W(CH₃)Cl₄* + H* -> WCl₄* + CH₄* on W (110); RPBE//rev-vdW-DF2 (remark: the path may rise further; only an estimate, as no saddle converged); activation energy relative to the separately adsorbed reactants 1.40 eV
the reaction Ir(EtCp)(cod)* + O* → Ir(EtCp)* + cyclo[CH(O)CH2CH2CHCHCH2CH2CH]* on Ir(111), cod: 1,5-cyclooctadiene; optB88-vdW//rev-vdW-DF2 (remark: the same calculation in rev-vdW-DF2 missed its lab check; the path may rise further; only an estimate, as no saddle converged); activation energy relative to the separately adsorbed reactants 0.31 eV
Langmuir–Hinshelwood step N₂H₄* + O* → NH₂NH* + OH* on the (0001) surface of Ru precovered with 11.8 O per nm², in-plane cell area 1.02 nm²; r²SCAN+rVV10//rev-vdW-DF2 (remark: the same calculation in rev-vdW-DF2 missed its lab check on clean surfaces' barriers; the barrier may be too low, as DFT didn't follow the whole path); activation energy relative to the separately adsorbed reactants 0.94 eV; reverse barrier referenced to the products adsorbed separately 1.34 eV; transition-state destabilisation relative to the clean surface, both energies referenced to the gas (positive = less stable) 1.78 eV
CH₂CHC(O)CHCHCHCH* + O* -> CH₂CHC(O)CHCHCHC* + OH* on Ni (111); RPBE//rev-vdW-DF2 (remark: close to its periodic image, so may depend on the cell's size); activation energy relative to the separately adsorbed reactants 1.34 eV
formation of CH₃C(O)CHC(CH₂)O* + OH* from acac* + O* on the Cu(111) facet, acac: acetylacetonate; RPBE//rev-vdW-DF2 (remark: a lower minimum lies just before the saddle); activation energy relative to the separately adsorbed reactants 0.71 eV
C₂H₅* + O* -> CH₃CH* + OH* on Mo (110); r²SCAN+rVV10//rev-vdW-DF2 (remark: the same calculation in rev-vdW-DF2 missed its lab check); activation energy relative to the separately adsorbed reactants 1.41 eV
AlH(CH₃)₂F + RuF₄ → Al(CH₃)₂F + RuHF₄ reaction with all species adsorbed on Al-terminated RuAl(100); RPBE//rev-vdW-DF2 (remark: the barrier may be too low, as DFT didn't follow the whole path; a much lower path may exist); activation energy relative to the separately adsorbed reactants 1.44 eV
the reaction Nb(N(CH3)2)5* + H* → Nb(N(CH3)2)4* + HN(CH3)2* on Si-terminated NbSi2(10-12); RPBE//rev-vdW-DF2 (remark: the saddle is only one stage's, and another may be higher; DFT didn't follow the whole path); activation energy relative to the separately adsorbed reactants 0.52 eV
the reaction Al(CH3)3Cl* + Ir(CO)3* → Ir(CH3)(CO)3* + Al(CH3)2Cl* on Al/Ir-terminated IrAl(110); optB88-vdW//rev-vdW-DF2 (remark: the same calculation in rev-vdW-DF2 missed its lab check; only an estimate, as no saddle converged); activation energy relative to the separately adsorbed reactants 1.10 eV
reaction TaH(CH₃)₃Cl* + H* → Ta(CH₃)₃Cl* + H₂* on Al-terminated Al₃Ta(110); RPBE//rev-vdW-DF2 (remark: the saddle is only one stage's, and another may be higher; DFT didn't follow the whole path); activation energy relative to the separately adsorbed reactants 0.82 eV
the reaction (MeCp)* + O* → cyclo[C(CH2)CHCHCHCH]* + OH* on Rh(211); rev-vdW-DF2 (remark: this method missed its lab check); activation energy relative to the separately adsorbed reactants 1.03 eV
elementary step Al(CH₃)₃* + ScCl₃* → Al(CH₃)₃Cl* + ScCl₂* on Al/Sc-terminated Al₃Sc(111); RPBE//rev-vdW-DF2 (remark: only an estimate, as no saddle converged); activation energy relative to the separately adsorbed reactants 0.96 eV
Si₃H₈* + Br* → SiH₃SiH₂SiH₂* + HBr* on Si-terminated tetragonal WSi₂(112); rev-vdW-DF2 (remark: this method missed its lab check); activation energy relative to the separately adsorbed reactants 1.30 eV
MoBr₄ + SiCl₃ → MoBr₃ + SiBrCl₃ reaction with all species adsorbed on the Si-terminated (112) surface of the tetragonal phase of MoSi₂; r²SCAN+rVV10//rev-vdW-DF2 (remark: the same calculation in rev-vdW-DF2 missed its lab check; close to its periodic image, so may depend on the cell's size; further bonds break past the saddle); activation energy relative to the separately adsorbed reactants 1.78 eV
conversion of adsorbed Ti(NH₂)F₄ and adsorbed hydrogen into adsorbed Ti(NH₂)F₃ and adsorbed HF on N/Ti-terminated TiN(100); optB88-vdW//rev-vdW-DF2 (remark: the same calculation in rev-vdW-DF2 missed its lab check; a reactant or product has no intact minimum); activation energy relative to the separately adsorbed reactants 1.72 eV